Calculated properties

GaAlO3 (Pna21) was studied in derived from r2SCAN and from the RPA on formation and cohesion (on r2SCAN's orbitals), where its disagreement between the RPA's formation energy and the functional's equals 0.08 eV per atom. Within derived from r2SCAN and from the RPA on formation and cohesion (on r2SCAN's orbitals), SrNi2As2 (I4/mmm) is found to have a disagreement between the RPA's formation energy and the functional's of 0.06 eV per atom.